formula & space group & case & theory & remark & result \\
\hline
ZrO2 (Pca2₁) doped with Ge at 6.25% of the cation sublattice & - & (111) layer strained biaxially by +2%, random alloy modelled by a single Zr30Ge2O64 SQS, no domain walls, long axis as 1 and polarization direction as 3, fluorite taken as the nonpolar reference & GGA-PBEsol & not checked against measurements & elastic stiffness constant C11 237 GPa; elastic stiffness constant C22 342 GPa; elastic stiffness constant C33 353 GPa; elastic stiffness constant C23 118 GPa; elastic stiffness constant C13 69 GPa; elastic stiffness constant C12 89 GPa \\
bare Cu(111) surface relative to amorphous SiO2 with 4.1 OH nm⁻² & - & initial uptake of tetrakis(ethylmethylamido)hafnium after the inhibitor butylphosphonic acid (100 Pa; a full layer wherever it stays), under 10 Pa of precursor & transition-state theory on r²SCAN+rVV10 (no better than guessing on published processes) & this method missed its lab check on sticking probabilities; first steps on ideal surfaces, not a film's selectivity; one patch of a glass that a learned potential made; the slab has a lower form; this approach missed its lab check on selectivity; uptake on Cu(111) is rough; uptake on SiO2 is rough & log10 of the relative uptake rate on Cu(111) versus SiO2 at 150 °C -41.6; log10 of the relative uptake rate on Cu(111) versus SiO2 at 250 °C -33.0; log10 of the relative uptake rate on Cu(111) versus SiO2 at 350 °C -27.1 \\
the gas-phase reaction InH2(vinyl) → InH3 + C2H2 & - & - & transition-state theory on r²SCAN-D4//PBE0-D3(BJ) & not checked against measurements & log10 of the high-pressure-limit rate constant in s⁻¹ at 200 °C -9.1; log10 of the high-pressure-limit rate constant in s⁻¹ at 300 °C -5.2; log10 of the high-pressure-limit rate constant in s⁻¹ at 400 °C -2.4 \\
the gas-phase reaction MoO2Br2 + Si(OH)(CH3)(OSiH3)2 → MoO(OSi(CH3)(OSiH3)2)(OH)Br2 & - & second reactant: a molecular model of a silanol beside a methyl; surface modeled: a low-k organosilicate & ωB97X-D3(BJ) & - & ΔS‡(298 K, 1 bar) relative to separated reactants on the singlet surface -220.8 J/(mol K); zero-point energy correction to the activation enthalpy from separated reactants (singlet pathway) -3.6 kJ/mol \\
isolated neutral V–Zr diatomic system & - & state: lowest found, energy reference: free atoms & scalar-relativistic Hartree-Fock & not checked against measurements & interaction energy at a separation of 2 Å 2.682 eV \\
amorphous SiO2 with 4.1 OH/nm² & - & reaction O-[C6H15Si]* + MoCl5 → O-MoCl4* + [C6H15Si]Cl at a full inhibitor layer of butyl(dimethylamino)dimethylsilane (bound by SiMe2(nBu)(NMe2) + H* → SiC6H15* + C2H7N; 2.1 per nm²), simulation cell cross-section 1.45 nm² & HSE06-D3(BJ)//r²SCAN+rVV10 & not checked against measurements; one patch of a glass that a learned potential made; the slab has a lower form & ΔE_rxn (separated reactants → adsorbed products) 0.53 eV \\
the reaction C2H5* → CH3CH* + H* on Mo(110) & - & - & harmonic transition-state theory on rev-vdW-DF2 & this method missed its lab check on barriers & log10 of the forward rate constant in s⁻¹ at 200 °C 8.4; log10 of the forward rate constant in s⁻¹ at 300 °C 9.3; log10 of the forward rate constant in s⁻¹ at 400 °C 9.9; log10(k_rev/s⁻¹) at 300 °C, per site at unit coverages 5.1 \\
tetragonal Ba-Ag-Sn compound BaAg2Sn2 & I4/mmm & structure optimized with r2SCAN & r²SCAN with spin–orbit coupling + Boltzmann transport with a constant mean free path & the same calculation in r2SCAN missed its lab check & ordinary low-field Hall coefficient RH for B ∥ a at 295 K (negative for electrons) 1.00 ×10⁻¹⁰ m³/C; ordinary Hall resistivity per unit field ρH/B at 295 K for weak B along c (negative for electron-like conduction) -0.601 ×10⁻¹⁰ m³/C; ordinary RH at 295 K (low-field limit, directional average, negative if electron-like) 0.466 ×10⁻¹⁰ m³/C \\
cubic Ag & Fm-3m & H–vacancy complex, H neighboring 5 Ag, incl. vacancy formation, μ_H from H2(g) & r²SCAN & not checked against measurements & dissolution energy neglecting zero-point vibrations 1.32 eV; E_sol (with ZPE) 1.29 eV \\
cubic Ru-Al compound RuAl & Pm-3m & one B atom captured by the Ru monovacancy, B with 7 Ru and 1 Al neighbors, one Al leaving its site to form the antisite Al_Ru, incl. vacancy formation, μ_B from B2H6 consumed and H2 released, μ_Ru from pure Ru & RPBE on rescaled r²SCAN geometries & not checked against measurements & dissolution energy neglecting zero-point vibrations 1.96 eV; dissolution energy with r2SCAN zero-point correction 1.58 eV \\
hexagonal cadmium selenide (CdSe) & P6_3mc & (0001) intrinsic stacking fault of type I2 with an H interstitial, defect charge of +1 & r²SCAN & - & Bader charge on H at the most stable fault site -0.09 e; nearest-neighbour distance of H at the lowest-energy site in the fault 1.469 Å; hydrogen Bader net charge away from the fault (bulk-like site) -0.09 e; shortest interatomic distance to H at a site far from the fault 1.469 Å \\
amorphous HfO2 with 6.7 OH/nm² & - & reaction [C4H9O3P]H* + HfI4 → [C4H9O3P]HfI3* + HI at a full inhibitor layer of butylphosphonic acid (bound by BuPO3H2 + OH* → PC4H10O3* + H2O; 3.3 per nm²), less one molecule per cell,, simulation cell cross-section 1.19 nm² & rev-vdW-DF2//r²SCAN+rVV10 & not checked against measurements; one patch of a glass that a learned potential made & energy of the transition state with respect to the separated reactants -0.39 eV; surface reaction barrier starting from the adsorbed state 0.88 eV; ΔE_rxn (separated reactants → adsorbed products) -1.69 eV; reaction energy from the separated reactants to the separated products -1.00 eV \\
GaAs & F-43m & recoiling As atom, bonded to 4 Ga, 144-atom cell at 0 K, kicked along [0.75 0.4 1], 54° from pointing at a bonded neighbour, on a line that passes 1.3 Å from the As atom 3.8 Å ahead, one trajectory after a recoil of 14.3 eV & r²SCAN molecular dynamics & - & PE at 6.74 fs, referenced to the perfect lattice 0.74 eV; PE at 8.64 fs, referenced to the perfect lattice 1.13 eV; PE at 12.54 fs, referenced to the perfect lattice 1.98 eV; PE at 18.65 fs, referenced to the perfect lattice 3.08 eV; PE at 27.3 fs, referenced to the perfect lattice 4.00 eV; PE at 41.61 fs, referenced to the perfect lattice 6.77 eV \\
Ir cluster with 2 atoms on Cu(100) & - & most favorable stacked or standing-up configuration & r²SCAN+rVV10 & - & minimum Ir–Ir distance within the cluster 2.27 Å; min. distance to a surface copper atom 2.40 Å; sum of the Bader charges of the cluster atoms -0.45 e; sum of the Hirshfeld spin moments of the cluster atoms 2.4 μ_B; adhesion energy relative to the free cluster frozen in its supported geometry (positive = bound) 4.69 eV \\
free-standing (100) slab of cubic (Fm-3m) ZrO2 with 8 cation layers & - & clean surface, symmetry-constrained & r²SCAN+rVV10 & not checked against measurements; keeps its phase only while its symmetry is held & cation Bader charge averaged over cation layer 1 on both sides (layer 1 = outermost) 2.57 e; cation Bader charge averaged over cation layer 2 on both sides (layer 1 = outermost) 2.70 e; cation Bader charge averaged over cation layer 3 on both sides (layer 1 = outermost) 2.71 e; cation Bader charge averaged over cation layer 4 on both sides (layer 1 = outermost) 2.71 e \\
GaF3(01-12) at its fivefold site & - & reaction GaI3* → Ga vacancy + GaI3(g) at a top Ga atom (originally bonded to 5 F), 2.01 nm² cell & ωB97M-V//r²SCAN+rVV10 & not checked against measurements; a state may be metastable & etch product desorption energy 2.32 eV \\